When Cl substituting for C (Cl_{C}) in 4H-silicon carbide (4H polytype, charge +2, spin 1/2, on the hexagonal site of C, about Cs symmetry, nucleus: Si with 4 C at 1.87 to 1.90 Å, 3.15 Å from the atom with the most spin, mean of 2 alike) is calculated with PBEsol on HSE06 geometries, the net spin on the atom (in its Voronoi cell) is 0.015 electrons.
We ran PBEsol on HSE06 geometries on the O-O pair (O_{i}–O_{i}) in baddeleyite-type hafnia (charge +1, spin 1/2, about C1 symmetry, nucleus: Hf with 8 O at 2.08 to 2.26 Å, 2.21 Å from the atom with the most spin) and found that its net spin on the atom (in its Voronoi cell) is -0.008 electrons.
We ran HSE on O on N's site next to a vacancy of N in beta-Si3N4 in P63/m (charge -1, spin 1/2, on the N site with 3 Si at a mean 1.73 Å and the N site with 3 Si at a mean 1.74 Å, about Cs symmetry, nucleus: Si with 3 N at 1.73 to 1.78 Å and 1 Si at 2.33 Å, 2.33 Å from the atom with the most spin, mean of 2 alike) and found that its net spin on the atom (in its Voronoi cell) is 0.040 electrons, its net s spin on the atom (in its PAW sphere) is -0.004 electrons, its net p spin on the atom (in its PAW sphere) is -0.003 electrons and its net d spin on the atom (in its PAW sphere) is 0.007 electrons.
We ran PBEsol on HSE06 geometries on Pd at a substitutional site (Pd_{Si}) in diamond cubic silicon in Fd-3m, no. 227 (charge +1, spin 1/2, about C3v symmetry, nucleus: Pd with 4 Si at 2.38 to 2.40 Å, part of the defect, 2.4 Å from the atom with the most spin) and found that its net spin on the atom (in its Voronoi cell) is 0.157 electrons.
We ran r2SCAN on HSE06 geometries on C on O's site next to interstitial Cu in α-quartz SiO2 in P3221 (charge +1, spin 1, about C1 symmetry, nucleus: Cu with 1 C at 1.90 Å and 3 O at 2.05 to 2.11 Å, part of the defect, 1.9 Å from the atom with the most spin) (remark: the ground state is unsure) and found that its net spin on the atom (in its Voronoi cell) is 0.537 electrons.
We ran HSE on La substituting for Zr (La_{Zr}) in ordered Hf0.5Zr0.5O2 in Pc, no. 7 (polar orthorhombic phase, Hf and Zr in alternate (001) planes, charge +2, spin 3/2, about C1 symmetry, nucleus: La with 8 O at 2.29 to 2.91 Å, part of the defect, 4.7 Å from the atom with the most spin) (remark: a lower, rearranged state exists; the ground state is unsure; the defect's images may have set the spin's place) and found that its net spin on the atom (in its Voronoi cell) is 0.041 electrons, its net s spin on the atom (in its PAW sphere) is 0.005 electrons, its net p spin on the atom (in its PAW sphere) is 0.027 electrons, its net d spin on the atom (in its PAW sphere) is 0.006 electrons and its net f spin on the atom (in its PAW sphere) is 0.006 electrons.
We ran PBEsol on HSE06 geometries on Mn substituting for In (Mn_{In}) in bixbyite indium(III) oxide (charge 0, spin 2, on the In site with 6 O at a mean 2.19 Å, about C2 symmetry, nucleus: Mn with 6 O at 1.93 to 2.30 Å, part of the defect and with the most spin) and found that its net spin on the atom (in its Voronoi cell) is 3.570 electrons.
When Ti substituting for Si (Ti_{Si}) in sinoite (disilicon dinitride oxide) (charge -1, spin 1/2, about C1 symmetry, nucleus: Si with 1 O at 1.64 Å and 3 N at 1.67 to 1.75 Å, 2.99 Å from the atom with the most spin) is calculated with PBEsol on HSE06 geometries, the net spin on the atom (in its Voronoi cell) is 0.010 electrons.
We ran HSE on the W-vacancy pair (W_{In}–V_{Zn}) in IGZO in P2/m, no. 10 (Ga and Zn ordered in rows, charge +2, spin 1/2, on the In site with 6 O at a mean 2.19 Å, about C1 symmetry, nucleus: W with 7 O at 1.80 to 2.38 Å, part of the defect, 4.26 Å from the atom with the most spin) (remark: not fully relaxed) and found that its net spin on the atom (in its Voronoi cell) is 0.000 electrons.
We ran HSE on the Fe-vacancy pair (Fe_{Ga}–V_{N}) in α-gallium(III) nitride (charge +1, spin 5/2, about Cs symmetry, nucleus: Ga with 4 N at 1.94 to 1.95 Å, 3.19 Å from the atom with the most spin, mean of 2 alike) and found that its net spin on the atom (in its Voronoi cell) is 0.012 electrons, its net s spin on the atom (in its PAW sphere) is 0.002 electrons, its net p spin on the atom (in its PAW sphere) is 0.006 electrons and its net d spin on the atom (in its PAW sphere) is 0.004 electrons.
When Cl at a substitutional site (Cl_{C}) in cubic diamond (carbon) (charge 0, spin 3/2, about C2v symmetry, nucleus: C with 3 C at 1.47 to 1.51 Å and 1 Cl at 1.73 Å, 3.03 Å from the atom with the most spin, mean of 2 alike) is calculated with r2SCAN on HSE06 geometries (remark: the ground state is unsure), the net spin on the atom (in its Voronoi cell) is 0.291 electrons.
We ran DD-PBE0 on HSE06 geometries on F on O's site next to interstitial H in monoclinic ZrO2 in P21/c (charge +1, spin 1/2, on the O site with 3 Zr at a mean 2.09 Å, about C1 symmetry, nucleus: Zr with 7 O at 2.08 to 2.25 Å, 3.25 Å from the atom with the most spin) (remark: this charge is never the stable one) and found that its net spin on the atom (in its Voronoi cell) is 0.128 electrons.